Simulation summary

Task: estimate the r2SCAN result for an O vacancy near the interface of monoclinic-phase HfO2(001) on an amorphous SiO2 layer (site 3.5 Å inside monoclinic HfO2, counted from interface 2, coordinated to 3 Hf) (remark: one site in one model; the defect moves or rebonds away from this site; a nearby site is lower; a lower state of another sort isn't counted; the same calculation in HSE06 missed its lab check).
Answer: transition level above valence band of monoclinic HfO2 (+2/+1) 3.20 eV